Calculated properties

## Ba₄CoNbO₈ (barium cobalt niobium oxide) (Cmmm)
r2SCAN+U results
energy separation to the next valence band of the same spin: 0.31 eV

## CsEuI₂Cl (P4/mbm)
r2SCAN+rVV10 results
energy separation to the next valence band of the same spin: 0.02 eV

## Li₂MgNpSe₄ (lithium magnesium neptunium selenide) (P2/m)
r2SCAN meta-GGA results
energy separation to the next valence band of the same spin: 0.15 eV

## CaMg₁₄CoO₁₆ (calcium magnesium cobalt oxide) (P4/mmm)
r2SCAN+U results
energy separation to the next valence band of the same spin: 0.00 eV